Simulation summary

| formula | space group | method | cohesive energy with spin-orbit coupling [eV/atom] | observed |
|---|---|---|---|---|
| Sc2CrHfS6 | R3 | DFT-r2SCAN | 5.27 | - |
| monoclinic PtS$_{2}$ (platinum disulfide) | P2$_{1}$/c, #14 | r²SCAN+rVV10 | 4.25 | PtS2 (P-3m1): cohesive energy 4.25 eV per atom (heats of formation) |
| trigonal LaYIrO$_{6}$ | P-31c, #163 | DFT-r2SCAN | 5.92 | - |
| trigonal RbNaOsF$_{6}$ | P312, #149 | DFT-r2SCAN | 4.12 | - |
| Mn2IrS4 | P4122 | DFT-r2SCAN | 4.32 | - |
| trigonal LaIrF$_{6}$ | P-31c, #163 | DFT-r2SCAN | 4.89 | - |
| Os2Si3 | Pbcn | DFT-r2SCAN | 6.33 | - |
| triclinic C$_{14}$H$_{14}$B$_{2}$N$_{2}$O$_{12}$Pt | P-1, #2 | r²SCAN+rVV10 | 5.18 | - |
| orthorhombic (NO$_{2}$)IrF$_{6}$ | Cmmm, #65 | r²SCAN+rVV10 | 3.56 | - |
| triclinic Na$_{6}$PtF$_{12}$ | P-1, #2 | DFT-r2SCAN | 3.48 | - |
| triclinic C$_{8}$H$_{16}$CuN$_{8}$Pt | P-1, #2 | r²SCAN+rVV10 | 4.42 | - |
| monoclinic Li$_{4}$CuWO$_{6}$ | C2, #5 | DFT-r2SCAN | 4.96 | - |
| Hf2ON2 | P1 | DFT-r2SCAN | 7.29 | - |
| Hf3ZrNb8 | R3m | DFT-r2SCAN | 6.15 | - |
| trigonal Li$_{2}$HfN$_{2}$ | P-3m1, #164 | DFT-r2SCAN | 5.11 | - |
| monoclinic K$_{3}$Ta$_{2}$S$_{11}$ | C2/c, #15 | r²SCAN+rVV10 | 4.26 | - |
| monoclinic K$_{2}$Ca$_{2}$IrO$_{6}$ | C2/m, #12 | DFT-r2SCAN | 4.66 | - |
| tetragonal TaNiIrZn | I-4m2, #119 | DFT-r2SCAN | 5.45 | - |
| Y6OsO12 | R-3 | DFT-r2SCAN | 6.83 | - |
| MgPt3(SO4)6 | R3 | DFT-r2SCAN | 4.25 | - |
| monoclinic Li$_{2}$TaO$_{3}$ | C2/m, #12 | DFT-r2SCAN | 5.76 | - |
| tetragonal Zr$_{2}$Fe$_{2}$RhIrAl$_{2}$ | P-4m2, #115 | DFT-r2SCAN | 5.53 | - |
| monoclinic Na$_{2}$OsO$_{5}$ | Cc, #9 | DFT-r2SCAN | 4.43 | - |
| Na2TiWO6 | P4mm | DFT-r2SCAN | 5.74 | - |